- dissociation of CoH(PF3)4* into CoH(PF3)3* and PF3* on the Si-terminated CoSi2(111) slab precovered by N(CH3)2 at 2.7 per nm², cell cross-section 1.49 nm^2: rev-vdW-DF2 Co-P bond length in the transition state (breaking bond) 3.19 angstrom, ν_imag of the transition state (magnitude, slab frozen) 33 cm⁻¹, net Bader charge on the adsorbate in the activated complex -0.84 e, zero-point vibrational energy correction to the forward reaction barrier -0.12 eV